{"compound": "Mg2CdZnS4", "space_group": "P3m1", "system": "neutral native magnesium interstitial, periodic cell with 48 atoms", "method": "HSE06", "computed maximum gap around the Fermi energy [eV]": 1.916, "computed electronic gap between occupied and empty levels [eV]": 1.916}
{"compound": "KCrOsO6", "space_group": "P312", "method": "MACE-MPA-0 (machine-learned potential)", "remark": "not the ground state; without LO-TO splitting", "top zone-centre optical mode [cm^-1]": 765}
{"compound": "VF3", "space_group": "Pm-3m", "system": "neutral fluorine vacancy, periodic cell with 32 atoms", "method": "PBEsol", "density of states N(E) averaged over approximately E_F ± 0.4 eV [states/eV per atom]": 0.610, "spin polarisation near the Fermi level [%]": 99.99, "net spin magnetization integrated over the cell [μB]": 17, "largest on-site spin moment [μB]": 1.802}
{"compound": "NaLiBa2H6", "space_group": "P4/mmm", "system": "neutral antisite barium on the lithium sublattice, 40-atom cell, chemical potentials of the pure elements", "method": "r2SCAN", "remark": "doubtful", "E_form [eV]": 3.35}
{"compound": "AgZnGaSe3", "space_group": "Cm", "system": "neutral Se-on-Ag antisite, 36-atom cell", "method": "r2SCAN", "computed electronic gap between occupied and empty levels [eV]": 0.000}
{"compound": "Hf6IrPt", "space_group": "Pm-3", "method": "r2SCAN-L", "density of states N(E) averaged over approximately E_F ± 0.4 eV [states/eV per atom]": 1.075}
{"compound": "LiZrPdAl", "space_group": "F-43m", "system": "hafnium replacing zirconium, site fraction 1/8", "method": "PBEsol", "ΔE_sub [eV]": 0.14}
{"compound": "Sc4RhCu2Ga", "space_group": "R-3m", "system": "(10-10) surface, 6.6 Å film", "method": "r2SCAN+D3(BJ)", "work function φ [eV]": 3.46}
{"compound": "Ga2AlAs3", "space_group": "R3", "method": "HSE06", "computed maximum gap around the Fermi energy [eV]": 1.559, "computed electronic gap between occupied and empty levels [eV]": 1.559}
{"compound": "Ba4SrAu", "space_group": "P2_1/m", "system": "(010) surface, 4.2 Å thick film", "method": "r2SCAN", "surface energy per unit area [J/m^2]": 0.37}
{"compound": "V2Pd3", "space_group": "Cmcm", "system": "(001) surface, 6.5 Å thick film", "method": "MS-B86bl", "work function φ [eV]": 4.35}
{"compound": "Ge5Si2C", "space_group": "Cm", "method": "r2SCAN+rVV10", "density of states N(E) averaged over approximately E_F ± 0.4 eV [states/eV per atom]": 0.054}
{"compound": "Pd3PtS8", "space_group": "C2/m", "method": "HSE06", "computed band gap E_g [eV]": 0.00}
{"compound": "ScAsTe", "space_group": "Pnma", "system": "(010) surface, 9.7 Å film", "method": "LDA", "remark": "doubtful: it includes the strain energy of another functional's geometry", "surface energy per unit area [J/m^2]": 1.16}
{"compound": "Mg2YPd5", "space_group": "I4/mmm", "system": "lead replacing magnesium, site fraction 1/8", "method": "HSE06", "density of states N(E) averaged over approximately E_F ± 0.4 eV [states/eV per atom]": 0.268}
{"compound": "BaGa2Al4", "space_group": "Cmmm", "method": "LDA", "remark": "doubtful", "density of states N(E) averaged over approximately E_F ± 0.2 eV [states/eV per atom]": 0.340}
{"compound": "rock-salt ScS", "space_group": "Fm-3m", "method": "WC", "density of states N(E) averaged over approximately E_F ± 0.4 eV [states/eV per atom]": 0.542}
{"compound": "Sb2Se", "space_group": "P-3m1", "method": "HSE06+D3(BJ)", "computed electronic gap between occupied and empty levels [eV]": 0.000}
{"compound": "K3ReC4N4O2", "space_group": "P-1", "method": "WC", "computed maximum gap around the Fermi energy [eV]": 2.577, "computed electronic gap between occupied and empty levels [eV]": 2.577}
{"compound": "IrPtSn4", "space_group": "P4/mmm", "system": "(101) surface, 14.8 Å thick film", "method": "HSEsol", "work function φ [eV]": 4.41}
{"compound": "Ag2SO3", "space_group": "P2_1/c", "system": "(001) surface, 14.1 Å thick film", "method": "r2SCAN+D4", "surface energy per unit area [J/m^2]": 0.52}
{"compound": "LaHS2", "space_group": "P2_1/m", "method": "PBEsol", "remark": "without LO-TO splitting", "top zone-centre optical mode [cm^-1]": 2563}
{"compound": "Fe6B2Si", "space_group": "Immm", "system": "neutral iron vacancy (3-fold site), 36-atom cell, chemical potentials of the pure elements", "method": "HSE06", "remark": "doubtful: it includes the strain energy of another functional's geometry", "E_form [eV]": 1.14}
{"compound": "MgCdZn4S2Se4", "space_group": "P1", "method": "r2SCAN", "polycrystalline shear wave velocity [km/s]": 2.341, "elastic-constant Debye temperature T_D [K]": 274.2}
{"compound": "Y3RhIn2Al3", "space_group": "P-62m", "system": "(10-10) surface, 18.5 Å thick film", "method": "PBEsol", "surface energy per unit area [J/m^2]": 1.29}
{"compound": "YRuSn3", "space_group": "I4mm", "system": "scandium replacing yttrium, site fraction 1/5", "method": "PET-MAD-S 1.6 (machine-learned potential)", "ΔE_sub [eV]": 1.19}
{"compound": "Ba6RhSb2", "space_group": "P31m", "system": "neutral interstitial carbon, 27-atom cell, chemical potentials of the pure elements", "method": "SOGGA", "remark": "doubtful: it includes the strain energy of another functional's geometry", "E_form [eV]": 0.69}
{"compound": "ZrSnSe4", "space_group": "C2/m", "method": "WC", "computed band gap E_g [eV]": 0.00}
{"compound": "SrCu2SiS4", "space_group": "I-42m", "system": "(100) surface, 9.2 Å film", "method": "r2SCAN", "conduction band minimum below the vacuum level [eV]": 3.37}
{"compound": "In2GaPSb2", "space_group": "I-4m2", "system": "(100) surface, 8.7 Å thick film", "method": "HSE06", "computed band gap E_g [eV]": 1.14}
{"compound": "Sc2RuNi", "space_group": "P4/mmm", "method": "LDA", "remark": "doubtful", "average v_F [10⁵ m/s]": 3.731}
{"compound": "Mg3RhAg2", "system": "(101) film, about 9 Å thick (on the ordered crystal's own axes), with Zn for the outermost Ag", "method": "PBEsol", "average nearest-neighbor distance ⟨d_NN⟩ [angstrom]": 2.686, "vertical height h between the lowest and highest atoms [angstrom]": 8.166, "distance from a substituent to the closest unsubstituted atom of the slab [angstrom]": 2.493}